Calculated properties

amorphous SiO<sub>2</sub> surface model (OH coverage = 4.1 nm⁻²), band of the Si-O stretch of O bonded to C and Si (mixed with the symmetric Si-O stretch of O bonded to two Si; O-C stretch of CH3 bonded to O; 2 modes per cell) at the reacting site after the step O-H* + Si(nPr)(OMe)3 → O-Si(OMe)3* + C3H8, A<sub>cell</sub> = 1.5 nm² by PBEsol (remark: not checked against measurements; one small patch, and a learned potential made the glass; the product may have lower forms) → per-cell infrared absorption intensity for light polarized normal to the surface 1.9 km/mol